Simulation summary

| crystal | symmetry | case | functional | ionization potential [eV] |
|---|---|---|---|---|
| monoclinic TaMg2N3 | C2/c | (110) face, film thickness 14.9 Å | r²SCAN+SOC | 4.4 |
| TiRhAs | - | (110) film, about 8 Å thick (on the ordered crystal's own axes) | WC | 4.0 |
| orthorhombic CrLaS3 | Pnma | (010) face, film thickness 5.7 Å | HSE | 5.9 |
| rhombohedral aluminum trichloride (AlCl3) | R-3 | free-standing 2D crystal, 4-layer slab | r²SCAN+rVV10 | 8.3 |
| tetragonal Zn2Cd3SeTe4 | I-4m2 | (100) face, film thickness 6.6 Å | BEEF-vdW | 5.4 |
| tetragonal CuTlS | P4/nmm | free-standing 2D crystal, 1-layer slab | HSE | 3.6 |
| GaAlSe3 | - | sheet | rMS-RPBEl | 6.1 |
| InSnI3 | R-3 | (0001) surface, 7.8 Å film | HSE | 5.3 |